{"compound": "Al2AsP", "space_group": "P-4m2, no. 115", "method": "DFT (PBE)", "remark": "doubtful: it includes the strain energy of another functional's geometry", "energy of mixing from AlAs and AlP in the F-43m structure [meV/atom]": 7.641}